Simulation summary

third transition state in the aqueous cleavage of the Si-Si bond of SiF3-SiH2OH (a cluster model of silicon) by water, 3 further explicit waters, in pure water, associative path; at this point: 2 H transfers | B3LYP-D4/C-PCM | Si-Si bond distance (bond to the leaving group) 4.061 Å | imaginary frequency magnitude 284 cm-1
intermediate on the aqueous HO₂⁻ oxidation pathway for the Si-Si bond of the Si(OH)₃-Si(SiH₃)₃ silicon cluster, 3 further explicit waters, etchant at 1 mol/L, multistep oxidation; at this point: adduct | B3LYP-D4/C-PCM | Si-Si bond distance (bond to the leaving group) 2.393 Å